HSE06 on r²SCAN geometries predicts that an O atom (bonded to 3 In and 1 Ga; 3.21 Å from the defect) at interstitial H (charge -1; as H on metal; nearest metals In at 1.8 Å, Zn at 2.5 Å, Ga at 2.9 Å, In at 3.1 Å and Ga at 3.1 Å) in a-InGaZnO4 model prepared by cooling at 3 K/ps (remark: such values missed their lab check; a learned potential made the glass; usually not the lowest form at this charge; includes a lasting rearrangement of the glass) has a ¹⁷O quadrupole coupling constant (C_Q) of 2.27 MHz.